DFT results

GeSiO₄ (#65)
functional: HSE03
computed lowest direct band-gap energy E_dir: 4.406 eV

Sc₆Se₂Te₇ (#12)
functional: HSE06
computed band gap: 1.36 eV

AgGaSTe (#160)
functional: PBEsol
E_f: -0.30 eV atom⁻¹

LiNb2O5 (Pnma)
functional: r2SCAN
cell volume per atom: 13.4 Å3/atom

WMoSe₄ (#187), (0001) biaxial strain, ε = +1.5%
functional: GFN1-xTB (tight binding)
min. optical phonon freq. at Γ (imag. as negative): 18.55 cm⁻¹

BaNaAgSnSe4 (C2), at 1 GPa
functional: PBE
remark: doubtful
ε∞ (isotropic average): 6.957
orientationally averaged refractive index in the long-wavelength limit: 2.638

full-Heusler MnNi₂Al
functional: WC
computed band gap: 0.00 eV

GaAlO₃ (#155), shear strain of +1.5% between the [11-20] and [1-100] directions
functional: PBEsol
average nearest-neighbor distance: 1.884 Å
minimum first-shell coordination distance d_min of O: 1.859 Å
d_max from O to its first coordination shell: 2.084 Å

HfTiMoN₃ (#156), (11-20) biaxial strain, ε = -3%
functional: PBEsol
remark: doubtful
E_strain: 29.02 meV atom⁻¹

VWTaC₃ (#156)
functional: PBEsol
near-Fermi-level density of states (DOS, window half-width ≈ 0.2 eV): 0.478 states/eV per atom

In2GaAlS6 (R3)
functional: SevenNet-l3i5 (machine-learned potential)
cell volume per atom: 20.5 Å3/atom

Ge5SiN8 (R-3m), -1% biaxial strain in the (10-10) plane
functional: PBEsol
cell volume per atom: 9.5 Å3/atom

FePtPdNi (#160)
functional: PBEsol
cell volume per atom: 13.1 Å3/atom

InGa₃P₃As (#156)
functional: HSE06
computed lowest direct band-gap energy E_dir: 1.402 eV

TaSbO₅ (#107), at 3 gigapascals
functional: PBEsol
cell volume per atom: 18.1 Å3/atom

Ca₂ScTaO₆ (#123)
functional: PBE
computed lowest direct band-gap energy E_dir: 2.125 eV